Computed values

oxygen interstitial close to the amorphous Al<sub>2</sub>O<sub>3</sub>/amorphous SiO<sub>2</sub> interface, 0.3 Å into the amorphous SiO2 from interface 2, bonded to 1 Al + 1 O + 1 Si at charge 0, bonded to 3 Al at charge -2 by hybrid DFT (HSE06) (remark: one site in one model; shallow levels aren't counted; its depth differs with its charge) => equilibrium charge state for E<sub>F</sub> = E<sub>VBM</sub> of a-Al<sub>2</sub>O<sub>3</sub> 0.00 e, stable charge q with the Fermi energy at the amorphous Al<sub>2</sub>O<sub>3</sub> conduction-band edge -2 e